PBE+D3 gives a Ga-for-In substitution (site 1 of 2) in gamma-indium(II) selenide (No. 160) (sublattice concentration 1/14) (remark: doubtful: it includes the strain energy of another functional's geometry) a substitution energy of -0.1 eV.